Computed values

Calculations on RuMo3Si8 (Cmmm) (+1% uniaxial strain along [010]) with DFT (PBE) yield an average DOS within approximately ±0.4 eV of the Fermi level of 0.350 states/eV per atom. With r2SCAN meta-GGA, we obtain for PtCo4Al7 (Pmmm) an average DOS within approximately ±0.4 eV of the Fermi level of 0.483 states/eV per atom.